Simulation summary

When Be on Si's site in 4H-SiC (P63mc) (4H polytype, charge -1, spin 1/2, on the hexagonal site of Si, about Cs symmetry) is calculated with DD-PBE0 on HSE06 geometries, the net spin on all the Be atoms is 0.05 electrons, the net spin on all the C atoms is 0.90 electrons and the net spin on all the Si atoms is 0.05 electrons.
When a Be-for-Ga substitution neighboring a Mg-for-Ga substitution in monoclinic Ga₂O₃ (charge state -1, total spin 1/2, Ga sites with CN = 4 (avg. Ga–O 1.84 Å) and CN = 6 (avg. 2.00 Å), point group ≈ C1) is calculated with PBEsol on HSE06 geometries, the net spin on all the Be atoms is -0.01 electrons, the net spin on all the Ga atoms is -0.01 electrons, the net spin on all the Mg atoms is 0.00 electrons and the net spin on all the O atoms is 1.02 electrons.
We ran r2SCAN on HSE06 geometries on Be on C's site next to Be on C's site in C (Fd-3m) (charge 0, spin 1, about C3v symmetry) and found that its net spin on all the Be atoms is 0.16 electrons and its net spin on all the C atoms is 1.84 electrons.
When a Be-for-Ga substitution neighboring the F interstitial in wurtzite GaN (P6₃mc, #186) (Q = -1, S = 1/2, point group ~Cs) is calculated with PBEsol on HSE06 geometries, the net spin on all the Be atoms is 0.00 electrons, the net spin on all the F atoms is 0.12 electrons, the net spin on all the Ga atoms is 0.02 electrons and the net spin on all the N atoms is 0.86 electrons.